Calculated properties

When Zn substituting for Ga (site 2 of 4) in InGa4N5 in R3m (1 in 12) is calculated with DFT (PBEsol) (remark: doubtful: it includes the strain energy of another functional's geometry), the ΔE_sub is 2.14 eV.